Compound & Space group & System & expt. & Functional & Remark & Result \\
\hline
Ir$_8$Si$_5$ & Pm-3m & - & - & DFT-r2SCAN & - & formation enthalpy -0.63 eV atom⁻¹ \\
As$_3$Fe$_4$Tb (100) & C2/m & - & - & DFT-r2SCAN & - & γ$_{surf}$ 0.64 J m⁻² \\
InN$_4$Ti$_5$ & P6$_3$/mmc & - & - & DFT-r2SCAN & - & shear modulus 141 GPa; Young's modulus 347 GPa \\
Pb4Hf3TiO12 & Pm & - & - & DFT-r2SCAN & - & calculated VBM–CBM gap 3.27 eV \\
AlIrSr$_2$ & R3m & - & - & r2SCAN+rVV10 & - & ħω_p (largest principal component) 3.59 eV \\
MoNS & R-3m & - & - & r2SCAN+rVV10 & - & bulk modulus B$_0$ 82 GPa \\
Ag$_6$Hg$_2$Nb$_6$O$_{24}$TiZr & R3 & - & - & r2SCANh & - & calculated E$_g$^SOC 2.50 eV; crystallographic density D$_x$ 7.24 g/cm³; energy relative to competing phases 44 meV per atom \\
GeO$_2$ & I-43m & - & GeO2 (phase not stated): formation enthalpy -580 kJ/mol (298 K) & DFT-HSE06 & - & formation enthalpy -1.67 eV atom⁻¹ \\
MoSSe$_3$W & Pmn2$_1$ & - & - & r2SCAN+rVV10 & - & net magnetization 0.00 Bohr magnetons per atom \\
SnGe3O8 & Cmmm & temperature: 300, carriers: electrons, doping: 19 & - & DFT-r2SCAN & - & electron drift mobility along the second-best axis at T = 300 K from AMSET 345 cm²/Vs; ratio of POP to total scattering rate for electrons in the pristine crystal at T = 300 K 92 %; polar optical phonon scattering rate of electrons in the pure crystal at 300 K 18.8 per ps; electron drift mobility μ computed using AMSET at a carrier density of 10¹⁹ cm⁻³ and 300 K 202 cm²/Vs; electrical conductivity σ calculated with AMSET for 10¹⁹ cm⁻³ electron doping at 300 K 324 S/cm; AMSET-calculated best-axis power factor (PF) at 300 K, maximized over electron concentration 4.3 μW/(cm K²) \\
Ba$_2$InNaTe$_3$ & R3m & - & - & r2SCAN+rVV10 & - & mean atomic volume 39.1 Å^3/atom \\
Ag$_4$PS$_6$Sb (021) & Cm & - & - & DFT-r2SCAN & - & γ$_{surf}$ 0.26 J m⁻² \\
AuInNb$_6$ & Pmna & - & - & DFT-r2SCAN & - & crystallographic density D$_x$ 9.91 g/cm³; energy relative to competing phases 21 meV per atom; cohesive energy per atom 5.65 eV atom⁻¹; electronic DOS g(E$_F$) 1.27 per eV per atom \\
Sr2Rh & I4/m & (100) surface & - & DFT-r2SCAN & - & electron work function 2.40 eV \\
BLiLu$_2$O$_5$ (001) & Pbam & - & - & DFT-r2SCAN & - & γ$_{surf}$ 1.08 J m⁻² \\
As$_4$InRb & C2 & - & - & r2SCAN+rVV10 & - & crystallographic density D$_x$ 4.51 g/cm³; energy relative to competing phases 26 meV per atom; cohesive energy per atom 2.97 eV atom⁻¹ \\
TiMoTeSeS2 & P-3m1 & temperature: 300, bands: hse06, doping: 20 & - & r2SCAN's bands fitted to HSE06's (with spin-orbit coupling) & - & signed HSE06+SOC energy gap of the underlying bands (negative = overlap) 0.06 eV \\
Au$_2$SiTe$_3$ & Cmc2$_1$ & - & - & r2SCAN+rVV10 & - & shear modulus 18 GPa; Young's modulus 49 GPa \\
CGeRu$_2$Y & Cmcm & - & - & DFT-PBEsol & - & formation enthalpy -0.51 eV atom⁻¹ \\
w-BN & P63mc & - & BN (phase not stated): band gap 6.4 eV (300 K, indirect) & DFT-HSE06 & - & calculated VBM–CBM gap 6.53 eV \\
AlBBe$_3$Fe & R3m & - & - & DFT-r2SCAN & - & mean atomic volume 8.1 Å^3/atom \\
CuO & I41/acd & - & - & r2SCAN+U with independent particles and r2SCAN+U's gap, where absorption reaches 1 per μm & by direct transitions alone, 0.20 eV above the indirect gap & photon energy at which the absorption coefficient reaches 1 μm⁻¹ 1.82 eV \\
GaGe$_3$Ir$_4$ & R3 & - & - & r2SCAN+rVV10 & - & net magnetization 0.00 Bohr magnetons per atom \\
O$_3$W (11-20) & P6$_3$/m & - & - & r2SCAN+U & - & γ$_{surf}$ 0.29 J m⁻² \\